Computed values

LiCaAlN₂ [P2₁/c] | DFT (r2SCAN) | electron density of states mass: 1.8 m_e | effective density of conduction states at 300 K: 5.9e+19 per cm³ | distance to the next conduction band: 0.00 eV | hole mass: 1.5 m_e | hole density of states mass: 3.3 m_e | effective density of valence states at 300 K: 1.5e+20 per cm³
Pd₂Zn₅ [P4/mbm] | DFT (r2SCAN) | unscreened plasma energy of free electrons: 7.25 eV | least unscreened plasma energy over polarisations: 5.72 eV | lowest plasmon: 11.91 eV | plasmonic quality −ε1/ε2 at 633 nm: 0.78 | sunlight absorbed by an opaque piece: 29 % | daylight through a 10 nm film: 36 %
UTaB4 [P6/mmm] | DFT (r2SCAN) | interband ε2 (0.5 eV): 86 | interband ε2 (0.75 eV): 59 | interband ε2 (1 eV): 48 | interband ε2 (1.25 eV): 37 | interband ε2 (1.5 eV): 30 | interband ε2 (2 eV): 26
Cs₃La₂BiSe₆ [C2/m] | r2SCAN+rVV10 | mean Bader charge (Cs): 0.77 e | mean Bader charge (La): 1.86 e | mean Bader charge (Bi): 1.20 e | mean Bader charge (Se): -1.21 e
Zr4CON2 [P2/m] | DFT (r2SCAN) | interband ε2 (0.5 eV): 87 | interband ε2 (0.75 eV): 36 | interband ε2 (1 eV): 24 | interband ε2 (1.25 eV): 24 | interband ε2 (1.5 eV): 17 | interband ε2 (2 eV): 8.5
La₂ZrIr₄Ge₃ [P4̄m2] | DFT (r2SCAN) | states at the Fermi level: 0.40 per eV per atom
YTiSi₃ [P6₃/mmc] | DFT (r2SCAN) | colour CIELAB (L*): 75 | colour CIELAB (a*): 0.00 | colour CIELAB (b*): 0.00 | colour CIELAB (C*): 1
Cs2Be2F7 [C2/m] | DFT (r2SCAN) | computed band gap: 0.00 eV
Rb₄HgBr₆ [R3̄c] | r2SCAN+rVV10 | field gradient Vzz (Br): 17.9 ×10²¹ V/m² | field gradient's asymmetry (Br): 0.15 | quadrupole coupling size (Br): 134 MHz | highest NQR line (Br): 67.2 MHz
Mg3Pd4Al [I4/mmm] | DFT (r2SCAN) | volume: 15.3 Å³/atom
Ti₈Si₂Sb [C2/m] | DFT (r2SCAN) | mean Bader basin volume (Ti): 13.3 Å³ | mean Bader basin volume (Si): 23.6 Å³ | mean Bader basin volume (Sb): 29.9 Å³
Pt₂PdIn [P4/mmm] | DFT (r2SCAN) | reflectance (450 nm): 61 % | reflectance (550 nm): 63 % | reflectance (633 nm): 65 % | reflectance (650 nm): 65 %
K2CaSn2S4 [C2/m] | r2SCAN+rVV10 | electron mass (along b): 0.21 m_e | electron mass (at 6° from c): 0.98 m_e | electron mass (at 6° from the normal to the bc plane): 2.5 m_e
Sr₂EuTe₃ [P3̄m1] | r2SCAN+rVV10 | site moments (Eu): 6.91 μB
Ca2Ir5InB2 [P4/mbm] | DFT (r2SCAN) | mean interband ε2 from 800 to 2500 nm: 20
Ca2MgIr3Si4 [P-4m2] | DFT (r2SCAN) | resistivity times mean free path along worst axis: 29.3 ×10⁻¹⁶ Ω m²